Formula; Space group; Case; Functional; Remark; Result
MoRuV; P4/nmm; (100) face, 4.5 Å thick film; BEEF-vdW; doubtful: it includes the strain energy of another functional's geometry; γ_surf 3.06 J/m2
Ca3Ir4Si4; I-42m; Co_Ir, 1/12 substitution; HSE12; -; density of electronic states g(E) within roughly 0.4 eV on either side of the Fermi level 0.330 states/eV per atom
CrB-type BNb; Cmcm; Mg_Nb, 1/14 substitution; HISS+SOC; -; density of electronic states g(E) within roughly 0.4 eV on either side of the Fermi level 0.195 states/eV per atom
SrMn2F6; P-31m; (10-11) surface, 10.5 Å film; HSE06; -; γ_surf 0.41 J/m2
Cs6KNaS4; I-42m; -; PBEsol; -; mean atomic volume 39.8 Å³ per atom
FePt2; I41/amd; (001) face, 5.7 Å thick film; HISS; -; "density of electronic states g(E) within roughly 0.2 eV on either side of the Fermi level 0.495 states/eV per atom; largest atomic spin magnetic moment 3.727 μ_B"
Ge6MoV2; C222; neutral antisite vanadium on the Ge sublattice (next to 5 Ge, 3 Mo and 2 V), relative to the pure elements, supercell of 36 atoms; PET-OMat-S (machine-learned potential); -; formation energy E_f 0.57 eV
Co2Se3; R-3c; -; r2SCAN; -; "density of electronic states g(E) within roughly 0.4 eV on either side of the Fermi level 0.377 states/eV per atom; Voigt–Reuss–Hill shear modulus 70.60 GPa; E_Hill 176.7 GPa; elastic stiffness constant C11 217.1 GPa; elastic stiffness constant C12 68.68 GPa; elastic stiffness constant C13 84.52 GPa"
NPtZr3; Cmcm; (110) face, 6.4 Å thick film; r2SCAN; -; electron work function 3.32 eV
BaBi3Ti; P63/mmc; -; PBEsol; -; "density of electronic states g(E) within roughly 0.2 eV on either side of the Fermi level 0.612 states/eV per atom; Voigt–Reuss–Hill shear modulus 12.75 GPa; E_Hill 35.04 GPa; elastic stiffness constant C11 61.18 GPa; elastic stiffness constant C12 41.75 GPa; elastic stiffness constant C13 37.16 GPa"
Zr5SnSb2; C2/c; Zn substituting for Sn, 1 in 4; PBEsol; -; energy of substitution 0.17 eV
AsPd2Te; -; (11-20)-oriented slab, t ≈ 8 Å, outermost Te atoms replaced with Se; LDA; -; calculated band gap 0.00 eV
LiO2Ta; P63/mmc; (11-20) face, 7.2 Å thick film; TASK; -; calculated min. direct gap 0.582 eV
LiInI4O12; P-1; sheet, 1 layer; HSE06+D3; -; "mean nearest-neighbour distance 1.827 Å; thickness d from the bottommost to the topmost atom 6.991 Å; a 4.829 Å; lattice parameter b 6.460 Å"
Hg2Mo2O7; P-1; V substituting for Mo (site 1 of 2), 1 in 8; PBEsol; -; energy of substitution 0.81 eV
Mo3S3Se5W; Cm; neutral S_Mo (next to 2 S and 4 Se), 24-atom host supercell; vdW-DF-cx; -; "calculated largest gap near EF 0.356 eV; calculated highest occupied to lowest unoccupied eigenvalue gap 0.000 eV"